DFT results

Calculations on La5 Si1 Te4 (I4/m) with MACE-MPA-0 (machine-learned potential) yield a G_Hill of 27.32 GPa, an isotropic Young's modulus in the Voigt–Reuss–Hill (VRH) scheme of 69.66 GPa, an elastic tensor component C11 of 110.6 GPa, an elastic tensor component C12 of 29.10 GPa, an elastic tensor component C13 of 13.24 GPa and an elastic tensor component C33 of 132.5 GPa.
Calculations on intermetallic Ag7Al3 (Pmm2) with PET-MAD-S 1.6 (machine-learned potential) yield a G_Hill of 20.13 GPa, an isotropic Young's modulus in the Voigt–Reuss–Hill (VRH) scheme of 56.06 GPa, a VRH Poisson's ratio of 0.392, a longitudinal wave velocity of the polycrystalline aggregate of 3.710 km/s, a transverse wave speed cT in a polycrystalline solid of 1.562 km/s and a Debye temperature from elastic constants of 205.2 K.
Calculations on intermetallic MoPd2Au2 (P-3m1) with EAM (force field) yield a G_Hill of 31.53 GPa, an isotropic Young's modulus in the Voigt–Reuss–Hill (VRH) scheme of 88.50 GPa, an elastic tensor component C11 of 197.7 GPa, an elastic tensor component C12 of 134.7 GPa, an elastic tensor component C13 of 117.9 GPa and an elastic tensor component C33 of 237.8 GPa.
With PET-OMat-S (machine-learned potential), we obtain for intermetallic Au2Cu3InSn6 (R-3) a G_Hill of 11.50 GPa, an isotropic Young's modulus in the Voigt–Reuss–Hill (VRH) scheme of 32.44 GPa, an elastic tensor component C11 of 73.49 GPa, an elastic tensor component C12 of 53.89 GPa, an elastic tensor component C13 of 47.73 GPa and an elastic tensor component C33 of 95.88 GPa.